DFT results

## gaseous AsCl2⁻, singlet, anion of: arsenic dichloride
ωB97X-D3(BJ) results
remark: a ground state's spin is unsure
distance between the central As atom and a coordinating Cl atom: 2.267 Å
Cl–As–Cl interatomic angle: 98 °

## gaseous AsCl3, name: arsenic trichloride
ωB97X-D3(BJ) results
distance between the central As atom and a coordinating Cl atom: 2.157 Å
Cl–As–Cl interatomic angle: 99 °